- Mo$_{3}$Se$_{4}$S$_{2}$ [Cmcm]: r²SCAN density 5.90 g/cm³, energy above competing phases -3 meV/atom, cohesive energy 4.48 eV/atom
- K2LiCoCl6 [C2/m]: r²SCAN+rVV10 density 2.62 g/cm³, energy above competing phases -2 meV/atom, cohesive energy 3.37 eV/atom
- KLaAl4Si4 [P-3m1], no spin: r²SCAN density 2.86 g/cm³, cohesive energy 4.04 eV/atom, states at Fermi level 0.235 per eV per atom
- AcGeO$_{2}$N [P2$_{1}$]: r²SCAN density 7.15 g/cm³, energy above competing phases 70 meV/atom, cohesive energy 5.69 eV/atom